tetragonal NbW5Mo4 (101) surface (space group P4/mmm, #123), 12.4 Å film
functional: TASK
density of states within about 0.2 eV of the Fermi energy: 0.675 states/eV per atom

tetragonal Bi3O4Br (space group P4/mmm, #123), germanium-on-bismuth substitution (Ge_Bi) (8-fold site), 1 in 12
functional: MS1
total spin magnetic moment of the cell: 1 μB
largest local spin magnetic moment μ_spin: 0.375 μB

orthorhombic ScTe3 (space group Cmcm, #63)
functional: r2SCAN+D3(BJ)
formation energy per atom: -0.8 eV/atom

orthorhombic Zr3AuC (110) surface (space group Cmcm, #63), 12.9 Å film
functional: GGA-PBEsol
surface energy γ: 2.2 J/m2

trigonal GaAl3AsSb3 (11-20) surface (space group P3m1, #156), 6.4 Å film
functional: sX-LDA
CBM depth below vacuum: 4.6 eV

monoclinic Co2Hf3Si4 (110) surface (space group C2/m, #12), 7.1 Å film
functional: GGA-PBEsol
surface energy γ: 2.2 J/m2

ScAuGa (space group P-62m)
functional: GGA-PBEsol
formation energy per atom: -0.8 eV/atom

monoclinic HfSSe (space group C2/c, #15), freestanding sheet, 1 layer
functional: DFT-LDA
calculated electronic band gap: 0.8 eV

rhombohedral MgPt3Ga3 (10-11) surface (space group R-3, #148), 11.0 Å film
functional: r²SCAN
surface energy γ: 1.3 J/m2

hexagonal Nb (10-10) surface (space group P6_3/mmc, #194), 14.1 Å film
functional: MACE-MPA-0 (machine-learned potential)
surface energy γ: 1.8 J/m2
observed: Nb (Im-3m): mean surface energy = 2.1 J/m² (high temperature, printed temperature unit doubtful)

Cu2Te (space group Cmcm), neutral Cu vacancy (10-fold site), 36-atom cell
functional: r²SCAN
density of states within about 0.4 eV of the Fermi energy: 0.404 states/eV per atom

tetragonal CsAgO (space group I4/mmm, #139), neutral silver-site vacancy (V_Ag), 36-atom cell
functional: r²SCAN
average outward displacement of the defect's nearest neighbors: 0.375 Å
maximum change in position of a host atom: 0.375 Å

Ba2ScO4 (space group I4/mmm), (100) surface, 4.1 Å film
functional: r²SCAN
density of states within about 0.2 eV of the Fermi energy: 1.040 states/eV per atom

alpha-Ta2C (space group P-3m1, #164), iridium-on-tantalum substitution (Ir_Ta), 5.56% Ir
functional: r²SCAN
density of states within about 0.4 eV of the Fermi energy: 0.315 states/eV per atom

cubic Cu6InO8Cl (space group Fm-3m, #225)
functional: SG4
density of states within about 0.4 eV of the Fermi energy: 0.476 states/eV per atom

trigonal RhPt2Ga2 (11-20) surface (space group P-3m1, #164), 8.2 Å film
functional: DFT-LDA
remark: doubtful: it includes the strain energy of another functional's geometry
surface energy γ: 1.9 J/m2